Calculations on SrAg2Se2 (strontium silver selenide) (space group R-3m) with rSCAN (remark: doubtful: it includes the strain energy of another functional's geometry) yield a formation enthalpy of -0.93 eV/atom. Calculations on Lu2 N1 S1 (space group P63/mmc) with HSE06 hybrid DFT (remark: doubtful: it includes the strain energy of another functional's geometry) yield a formation enthalpy of -1.92 eV/atom.